Computed values

| compound | system | theory | remark | ¹⁷O NMR quadrupolar coupling parameter C_Q [MHz] | asymmetry parameter η of the electric field gradient tensor |
|---|---|---|---|---|---|
| amorphous InGaZnO₄ | O atom (bonded to 4 In; 3.46 Å from the defect) at an O vacancy holding one H (charge -1; as H on metal; the missing O was bonded to 1 In, 1 Ga and 2 Zn; nearest metals Ga at 2.0 Å, In at 2.1 Å, Zn at 2.3 Å, Zn at 2.4 Å and In at 3.6 Å) | r²SCAN | such values missed their lab check; a learned potential made the glass; it may ionize in a larger cell; metals trap two of the electrons, and in HSE06 such forms are almost never as stable as charge +1; the sign means little, as η is near 1 | -1.82 | 0.94 |